First-principles data

When nickel impurity atoms dissolved in orthorhombic TiSi in Pnma (chemical-potential range limited by precipitation of the pure elements or by vacancies forming spontaneously, without other compounds as competing phases) is calculated with PBEsol on r2SCAN geometries (remark: the same calculation in r2SCAN missed its lab check; this route is in doubt), the equilibrium activation energy Q for diffusion via Si vacancies in the Ti-rich limit, measured from its lowest-energy site is 3.97 eV and the equilibrium activation energy Q for diffusion via Si vacancies in the Si-rich limit, measured from its lowest-energy site is 6.07 eV.
When the vapor-phase conversion of NbHCl4 and BH3 into NbH2Cl3 and BH2Cl by exchange of ligands is calculated with collision-limit rate theory on PW6B95-D3(BJ)//ωB97X-D3(BJ) (remark: not checked against measurements; no saddle was found, and the real rate may be far lower), the upper bound on log10 k_HPL at 100 °C (k in cm³/molecule/s) is -12.5, the upper bound on log10 k_HPL at 200 °C (k in cm³/molecule/s) is -11.5, the upper bound on log10 k_HPL at 300 °C (k in cm³/molecule/s) is -10.9 and the upper bound on log10 k_HPL at 400 °C (k in cm³/molecule/s) is -10.4.
When the intermediate in the aqueous cleavage of the Si-C bond of SiF3-CH2F (a cluster model of a low-k film, as made or after a plasma) by HF (3 further explicit waters, etchant at 1 mol/L, associative path; at this point: adduct) is calculated with B3LYP-D4/C-PCM, the Si–C distance to the leaving group is 1.928 Å, the interatomic distance between Si and O in the new bond is 1.997 Å and the entering group–reaction centre–leaving group bond angle is 89 deg.
We ran r2SCAN+rVV10 on the etch step (*O)SiF3 + Cl2(g) → *OCl + SiClF3(g) (Cl2 breaking the last Si-O back bond; once the site has reacted with 1 HF) on amorphous SiO2 with 4.1 OH per nm² (at the Si that starts bonded to F at 1.56, F at 1.57, F at 1.58 and O at 1.59 Å, whose 1.59 Å bond breaks, 1.45 nm² cell) (remark: one patch of a glass that a learned potential made; one site of one small amorphous model; the surface is metastable, as it has a lower form) and found that its E_HOMO (slab, before reaction, vs. vacuum) is -8.31 eV, its slab conduction band minimum (CBM) including surface states, relative to vacuum, before reaction is -1.97 eV and its change Δp in the outward component of the cell's electric dipole moment from the starting surface to the activated complex is -0.67 e Å.
We ran rev-vdW-DF2 on the reaction AlH2(Cp)* → AlH2* + (Cp)* on Al-terminated NiAl(100) (remark: this method missed its lab check; the barrier may be far too high, as the top wasn't joined to the reactant; no saddle, as the path falls straight to the products) and found that its E_max(proposed path) − E(gas-phase reactant) is -2.97 eV.
We ran HSE06 on r2SCAN+rVV10 geometries on polar orthorhombic (Pca21) HfO2 with La on 6.25% of the cation sites and compensating vacancies on 1.56% of the O sites ((111) film at +2% biaxial strain, one quasi-random Hf30La2O63 cell, uniform polarization reversal through the tetragonal structure) (remark: the tetragonal structure is distorted) and found that its calculated E_gap (at the transition state) is 4.96 eV.
We ran LAK on r2SCAN geometries on a Zn atom (bonded to 4 O; 3.45 Å from the defect) at interstitial H (charge +1; as a hydroxyl; nearest metals Zn at 2.5 Å, Zn at 2.5 Å, Zn at 2.6 Å, In at 2.7 Å and In at 3.2 Å) in amorphous oxide with a metal composition of In:Ga:Zn = 2:1:3 (remark: such values missed their lab check; a learned potential made the glass; includes a lasting rearrangement of the glass) and found that its electric quadrupole interaction constant C_Q(⁶⁷Zn) is 51.5 MHz.
We ran r2SCAN+rVV10 on NH2 adsorbed on Cl-terminated Ge(111), with one Cl on each top Ge atom (not dissociated, surface concentration 0.80E14 cm-2) (remark: distant slab atoms move, so it may depend on the cell's size) and found that its surface deformation energy is 1.59 eV, its distortion energy of the adsorbate, E_dist,ads is 0.02 eV, its adsorbate-surface interaction energy E_int at the adsorbed geometry is -2.58 eV, its dispersion component of the adsorption energy from the nonlocal correlation functional is -0.17 eV, its change in zero-point energy upon adsorption is 0.21 eV and its maximum adsorbate vibrational wavenumber (harmonic approximation) is 3425 cm⁻¹.
When an argon interstitial defect in cubic Pd in Fm-3m (most stable site: Ar substituting for Pd with the Pd atom pushed out, Ar with 13 Pd neighbours, Pd atoms relaxed off their lattice sites, relative to gaseous Ar) is calculated with r2SCAN meta-GGA (remark: not checked against measurements; run without spin, though r2SCAN would give the crystal moments; the small cell strains the interstitial, raising its energy), the solution energy without ZPE correction is 8.36 eV and the ZPE-corrected solution energy is 8.39 eV.
When In–N bond cleavage in In(NH2)2(NH3)-NHIn(NH2)2(NH3) (a cluster model of InN) by HF in aqueous solution (3 additional explicit water molecules, 1 M etchant, pathway in which the metal first binds the incoming group) is calculated with r2SCAN-D4/SMD//B3LYP-D4 (remark: this method missed its lab check; the change with temperature is unreliable; the metal has fewer neighbors than in many solids, so may react far more easily than its film; the metal may hold too few waters; ωB97M-V's barriers on metals are below measured ones; forms with a further bridge, which can be much lower, were left out), the base-10 logarithm of the per-bond Eyring rate in s⁻¹ at 80 °C and an etchant concentration of 1 mol L⁻¹ is 4.8.
We ran LAK on r2SCAN geometries on a Zn atom (bonded to 3 O; to 4 O without the defect; 2.44 Å from the defect) at an O vacancy holding one H (charge +1; as H on metal; the missing O was bonded to 2 Ga and 1 Zn; nearest metals Ga at 2.1 Å, Zn at 2.4 Å, Ga at 2.5 Å, Ga at 2.6 Å and Zn at 3.2 Å) in amorphous gallium-zinc oxide (2:1 Ga:Zn) (remark: such values missed their lab check; a learned potential made the glass) and found that its electric quadrupole interaction constant C_Q(⁶⁷Zn) is 54.4 MHz.
We ran r2SCAN+rVV10 on the band of the Mo-O stretch of O bonded to Mo (one mode per cell) at the reacting site after the step Si-H* + MoOCl4 → Si-MoOCl3* + HCl on H-terminated Si(100)-(2×1) (one H per dimer atom) (in-plane cell area of 1.2 nm²) (remark: not checked against measurements; the product may have lower forms) and found that its IR intensity per cell with the field normal to the surface is 0.1 km/mol.
We ran harmonic transition-state theory on r2SCAN+rVV10//rev-vdW-DF2 on the reaction Cl2* → 2 Cl* on Si-terminated NiSi2(111) (remark: the same calculation in rev-vdW-DF2 missed its lab check on barriers; no saddle, as the path falls straight to the products; a reactant or product has no intact minimum) and found that its common logarithm of the rate constant of the back reaction in s⁻¹ per site, at 300 °C and unit coverages is -25.8.
When one Ar atom in amorphous Zr2Al2O7 (at one cell's bottleneck, in a ring of 2 Al, 3 Zr and 5 O atoms, centred 1.29 Å from the nearest atom of the undisturbed glass, closest contact Ar to O 2.43 Å) is calculated with PBE0-D3(BJ) on r2SCAN+rVV10 geometries (remark: not checked against measurements; a learned potential made the glass; bonds of the glass change; a lower path may be missing), the activation energy of permeability (peak of the lowest-barrier path across the glass, gas-phase reference) is 5.58 eV and the activation energy for diffusion, from the most stable site to the top of the easiest path through the glass is 2.91 eV.
We ran optB88-vdW on rev-vdW-DF2 geometries on an ordered monolayer of the phosphonic acid C18H39O3P (R-PO(OH)2 → RPO3H* + ½ H2, R = octadecyl) on (110) face of bare niobium (molecules packed at 5.21 per nm², 2 to a cell) (remark: not checked against measurements; noisy by about 0.05 eV) and found that its bare-surface work function Φ_0 is 4.71 eV.
When the reaction O(surface) + Cl2(g) → 2 Cl(surface) + 1/2 O2(g) on initially bare Cu2O(111), after replacing 2.4 O per nm² by 2 Cl each (1.24 nm² cell) is calculated with HSE06//r2SCAN+rVV10 (remark: not checked against measurements; a rebuilt layer, which a real surface needn't reach; its electronic state is in doubt), the average ΔE of reaction over the coverage range from zero to the present coverage is -1.64 eV.